Within M08-SO, tetragonal AuKS2 (No. 127) is found to have a calculated band-gap energy of 4.39 eV.
Within DFT-r2SCAN, tetragonal FeZnZr2 (No. 123) is found to have a calculated band-gap energy of 0.00 eV.
rhombohedral NaSTeY (No. 160) (using the YInSTe cell parameters) was studied in N12-SX, where its calculated band-gap energy equals 2.13 eV.
rhombohedral Hf2RhTa3 (No. 166) was studied in DFT-r2SCAN, where its calculated band-gap energy equals 0.00 eV.
tetragonal AlSc2 (No. 139) was studied in HISS+SOC, where its calculated band-gap energy equals 0.00 eV.
TaZr3Ga2 (Fmm2) was studied in DFT-HSE06, where its calculated band-gap energy equals 0.00 eV.
tetragonal CuGa2Ta (No. 123) was studied in r²SCAN+D3(BJ)-ATM, where its calculated band-gap energy equals 0.00 eV.
Within vdW-DF-cx, YVO4 (I41/amd) is found to have a calculated band-gap energy of 2.91 eV. Experiment gives it a band gap of 3.8 eV.
Within HISS, ZnPb2I6 (C2/m) is found to have a calculated band-gap energy of 2.84 eV.
Within DFT-HSE06, cubic Hf3O8Sn (No. 215) is found to have a calculated band-gap energy of 5.76 eV.
trigonal Al2InO6Sc (No. 164) (under 8 GPa pressure) was studied in DD-RSH-CAM, where its calculated band-gap energy equals 6.41 eV.
Within HISS, cubic AlAu2Hf (No. 225) is found to have a calculated band-gap energy of 0.00 eV.
Sr3Zn3BiAs2H3 (R3) (at 5 GPa) was studied in DFT-HSE06, where its calculated band-gap energy equals 1.86 eV.
tetragonal CoNiSi2Zr (No. 119) (uniaxially strained by -2% along [001]) was studied in PBEsol+DMFT, where its calculated band-gap energy equals 0.00 eV.
Sc2TiSiC (P4/mmm) was studied in DFT-PBEsol, where its calculated band-gap energy equals 0.00 eV.
Within DFT (LDA), rhombohedral PSrY2 (No. 166) (using the CaY2P cell parameters) is found to have a calculated band-gap energy of 0.00 eV.
orthorhombic GeHg2O4 (No. 70) was studied in HISS, where its calculated band-gap energy equals 3.24 eV.
rhombohedral Na2O6TeTi (No. 146) ((0001)-plane biaxial strain: -2.4%) was studied in DFT-HSE06, where its calculated band-gap energy equals 4.77 eV.
Within HISS+SOC, trigonal lutetium oxyselenide (No. 164) is found to have a calculated band-gap energy of 3.29 eV.
Within DFT-PBEsol, rhombohedral ordered Cs0.5K0.5Br0.5I0.5 (No. 160) (uniaxially strained by -1% along [0001]) is found to have a calculated band-gap energy of 3.84 eV.
Within DFT-HSE06, HfMo (Fd-3m) is found to have a calculated band-gap energy of 0.00 eV.
Within HISS, tetragonal B2CCu2La (No. 139) (using the LaIr2B2C cell parameters) is found to have a calculated band-gap energy of 0.00 eV.
tetragonal BaOPbSb2Sr2 (No. 107) was studied in r²SCAN0+SOC, where its calculated band-gap energy equals 1.53 eV.
Within sX-LDA, tetragonal Mg2Pd3Sc (No. 123) (uniaxially strained by +3% along [110]) is found to have a calculated band-gap energy of 0.00 eV.
tetragonal BeCdP4Sn2 (No. 82) was studied in DFT (LDA), where its calculated band-gap energy equals 0.71 eV.
monoclinic ordered Ga0.5Al0.5BP2 (No. 6) was studied in PBE0, where its calculated band-gap energy equals 1.85 eV.
rutile GeO2 (P42/mnm) was studied in QSGW, where its calculated band-gap energy equals 5.28 eV. Experiment gives it a band gap of 4.68 eV (rutile).
Within DFT-HSE06, TiW3CN3 (Amm2) is found to have a calculated band-gap energy of 0.00 eV.
Within DFT-HSE06, tetragonal MgTiZn (No. 129) is found to have a calculated band-gap energy of 0.00 eV.
rock-salt BaO (Fm-3m) (-2.4% biaxial strain in the (001) plane) was studied in DFT-HSE06, where its calculated band-gap energy equals 3.05 eV. As measured, unstrained BaO (cubic, Fm-3m) has a band gap of 3.8 eV (300 K).
Within DD-r²SCANH, CaMgO2 (P4/nmm) is found to have a calculated band-gap energy of 6.01 eV.
HfV2S4Se2 (P-3m1) (on the lattice of TiV2S4Se2) was studied in rVV10+SOC, where its calculated band-gap energy equals 0.00 eV.